Computed values

Crystal  Symmetry  Case  Theory  Remark  Result
monoclinic CoMnS3(100) surface  P21/m  22.6 Å film  DFT (r2SCAN)  doubtful  E_surf 0.63 J/m2
monoclinic SrPbTi2O6  C2/m  neutral lead vacancy, 40-atom cell  vdW-DF-cx  -  calculated gap between the highest occupied and lowest unoccupied levels 1.196 eV
cubic Zr4FeRu3Co16  P-43m  -  SOGGA11  doubtful: it includes the strain energy of another functional's geometry  ΔH_mix relative to ZrFeCo4 (F-43m) and ZrRuCo4 (F-43m) 0.753 meV/atom
orthorhombic In8P6AsSb  Amm2  neutral indium vacancy (next to 1 As, 2 P and 1 Sb), 32-atom cell  hybrid DFT (HSE06)  doubtful  total spin magnetic moment of the cell 0.000 μ_B; highest spin magnetic moment among all atomic sites 0.000 μ_B